{"compound": "GaCr3", "space_group": "Pm-3n", "observed": "a = 4.645 Å (Cr3Si type)", "method": "DFT (PBE)", "theoretical density [g/cm^3]": 7.744, "average nearest-neighbor distance ⟨dNN⟩ [Å]": 2.364, "lattice parameter along the a axis [Å]": 4.592, "⟨dNN⟩ (Cr site, 14-fold coordination) [Å]": 2.668}
{"compound": "AuCsF2", "space_group": "R-3m", "method": "DFT (PBE)", "theoretical density [g/cm^3]": 7.275, "average nearest-neighbor distance ⟨dNN⟩ [Å]": 2.692, "lattice parameter along the a axis [Å]": 4.114, "unit cell dimension c [Å]": 17.18, "⟨dNN⟩ (Au site, 6-fold coordination) [Å]": 2.589}